Simulation summary

Task: estimate the MACE-MPA-0 (machine-learned potential) result for LaSiZn in P6_3/mmc, hexagonal.
Answer: bulk modulus 68 GPa

Q: What does DFT-LDA give for ordered Hf1.5Zr0.5Sn in P-4m2, tetragonal?
A: The calculated VBM–CBM gap is 0.00 eV.

Q: What does r²SCAN give for F4Rb2V in I4/mmm, tetragonal (-1% (001) biaxial strain)?
A: The highest Γ-point phonon frequency of the simulation cell is 531.8 cm^-1, the maximum site-projected spin moment is 2.394 μB, the strain energy E_s is 1.358 meV atom⁻¹ and the average in-plane stress (tensile positive) is -1.313 GPa.

Task: estimate the r²SCAN result for AlIrRhZn in F-43m, cubic (biaxially strained by -2.4% in the (110) plane, cell otherwise fixed) (remark: without LO-TO splitting).
Answer: highest phonon wavenumber at q = 0 (without LO–TO splitting) 358 cm^-1